DFT results

Calculations on Sn3S4 in C2/m with r2SCAN+rVV10 yield a rigidity modulus of 21 GPa and a tensile modulus of 54 GPa.
Calculations on K3ORb in Cmcm (spin-orbit: if heavy) with r2SCAN yield a line resistivity at 8 nm linewidth and 300 K (square cross-section, r2SCAN with any spin-orbit coupling correction) of 83.1 μΩ cm.
Calculations on Li7MgNa4Sn4 in P-43m with r2SCAN yield a mass density of 3.20 g/cm^3, an E_hull (compound itself excluded from the hull) of 14 meV per atom, an atomisation energy per atom of 2.23 eV atom⁻¹ and a DOS at the Fermi level of 0.38 per eV per atom.
With r2SCAN+rVV10, we obtain for stannite-type CdCu2SiTe4 a heat of formation of -0.20 eV atom⁻¹.
With PET-MAD corrected by r2SCAN, by classical dynamics, we obtain for LaIrB in P21/c (temperature: 1200) a mean CLTE, 300 K to 1200 K (MD, DFT-corrected potential) of 8.8 ppm/°C.
Calculations on GeN2SeSr6 in Pmn21 (temperature: 300) with Boltzmann equation in PET-MAD, on a structure that the potential relaxed and DFT didn't yield a proportion of lattice thermal conductivity due to interband phonon tunnelling at 300 K (Boltzmann transport, machine-learned interatomic potential) of 27.13 %, a fraction of the scattering of heat-carrying phonons arising from four-phonon (4ph) processes at 300 K in a Boltzmann transport calculation with a machine learning interatomic potential (MLIP) of 10.5 %, a phonon mean free path at 50% cumulative lattice thermal conductivity at 300 K (BTE, machine-learning potential) of 2.7 nm, a κL along a at 300 K (MLIP, BTE) of 1.37 W/(m K), a κ_lat along the b axis at 300 K from the phonon Boltzmann equation with a machine-learned potential of 1.07 W/(m K) and a κL,c(300 K) from MLIP + phonon BTE of 1.16 W/(m K).
With r2SCAN+U, we obtain for CsV3O8 in P21/m a rigidity modulus of 17 GPa and a tensile modulus of 43 GPa.
Calculations on BeGeN2 in Pna21 with Boltzmann equation in r2SCAN yield a relative coherence contribution to the lattice thermal conductivity at 300 K (BTE, r2SCAN) of 0.22 %, a κL anisotropy (max/min) at 300 K from the r²SCAN phonon BTE of 1.06, a 300 K lattice thermal conductivity (LTC) in the lowest-κ direction from r2SCAN Boltzmann transport calculations of 65.23 W/(m K), an average phonon linewidth-to-frequency ratio at 300 K from the Boltzmann transport equation with r2SCAN of 0.24 % and a directionally averaged lattice thermal conductivity κL at 300 K from the r2SCAN phonon BTE of 67.24 W/(m K).
Calculations on BeCu in P213 (spin-orbit: if heavy) with linear response in r2SCAN yield an electron-phonon coupling strength of 0.72.
Calculations on O3TiV in R-3 with r2SCAN+U yield a computed absorption onset relative to the band gap of 0.20 eV, a birefringence at a wavelength of 589 nm of 1.291 and a refractive index at 589 nm of 1.84.
Calculations on delafossite AlCuO2 in R-3m (temperature: 300) with r2SCAN+U yield an orientation-averaged κph at 300 K with all elements monoisotopic (Boltzmann transport, r2SCAN with a Hubbard U correction) of 61.36 W/(m K), a relative weight of four-phonon processes in the scattering of heat-conducting phonons at 300 K (r2SCAN+U Boltzmann transport) of 10.3 % and a mean free path at which the normalized cumulative κph reaches 0.5 at 300 K in r²SCAN+U BTE calculations of 69.1 nm.
With HSE06, we obtain for AgCuO2 in C2/m a computed Eg of 1.11 eV.